Calculated properties

With DFT (r2SCAN), we obtain for a free-standing 0.46 nm diameter [10-10] nanowire of TaN (P-6m2) (8 atoms per repeat, as Ta4N4, 300 K, current along the wire) (remark: not checked against measurements; partly reconstructed from the ideal cut; gapped, so only thermal carriers conduct and the value is very unsure) a G_ball of 0.000 G₀, a G_ballistic/A of 0.000 ×10¹⁵ S/m², a Sharvin conductance per unit area relative to the bulk value of 0.0001 and a σ/σ_bulk (same constant τ) of 0.000. With PBE0-D3(BJ)//ωB97X-D3(BJ), we obtain for the gas-phase dissociative electron attachment e⁻ + Co(CO)2(NO)(CNMe) → Co(CO)(NO)(CNMe)⁻ + CO (CNMe: methyl isocyanide) (remark: not checked against measurements; the double hybrid and the other functionals disagree) a thermochemical reaction threshold ΔE(0 K) of 0.23 eV. Calculations on gaseous Co(PF3)3⁻ (singlet, anion of: tris(trifluorophosphine)cobalt) with ωB97X-D3(BJ) yield a central atom–ligand distance d(Co–P) of 1.994 Å and a phosphorus–cobalt–phosphorus angle of 112 deg. With HSE06 on r2SCAN geometries, we obtain for 90° Shockley partials in BP (F-43m) (Burgers vector 1/6⟨112⟩, line along ⟨110⟩, glide plane (111), core structure: glide set, with the single-period reconstruction, dipole array with cores 16 Å apart) (remark: the same calculation in r2SCAN missed its lab check; the cell has little or no gap, so it may not be converged; an electronic state is unsure) a core energy relative to the lowest-energy core structure in r2SCAN, average of the B and P cores of 0.127 eV/Å. Calculations on glide on (111) with slip vector 1/6[11-2] in BAs (F-43m) (glide set, n = 10×10²⁰ cm⁻³) with LDA on r2SCAN geometries (remark: not checked against measurements) yield a γ_us (normal relaxation only) of 2416 mJ/m² and a generalized stacking fault energy (GSFE) at the end of the slip path, relaxed only normal to the fault plane of 49.1 mJ/m². Calculations on SnO2 (P42/mnm) with Sb on 2.08% of the Sn sites (5.7×10²⁰ cm⁻³) (periodic array of neutral dopants, at the undoped r2SCAN lattice, no spin-orbit coupling) with TASK on r2SCAN geometries (remark: not checked against measurements) yield a zone-folding-corrected Fermi velocity ratio v_F(doped)/v_F(undoped band) of 0.99, a Fermi-surface spectral weight of the unfolded band of 93 %, a site-projected band weight on Sb (Fermi surface) of 5.8 % and a projected weight of the undoped band on the atom to be replaced, at the Fermi surface of 1.2 %. With harmonic transition-state theory on RPBE//rev-vdW-DF2, we obtain for the surface reaction Al(CH3)2Cl(ads) + RhF6(ads) → Al(CH3)2ClF(ads) + RhF5(ads) on Al/Rh-terminated RhAl(110) (remark: no saddle, as the path falls straight to the products; further bonds break past the saddle) a log10 of the site-normalized backward rate constant in s⁻¹ at unit coverages, 300 °C of -21.1. With ωB97X-D3(BJ), we obtain for the complex formed between AlH(CH3)2 and NH2 prior to the gas-phase abstraction yielding Al(CH3)2 and NH3 (spin-1/2 state) a r(Al–H) of the scissile bond of 1.76 Å, an Al-H MBO (bond broken on reaction) of 0.55, a N–H distance (bond formed in the reaction) of 2.03 Å and a MBO of the N–H bond that forms in the reaction of 0.22.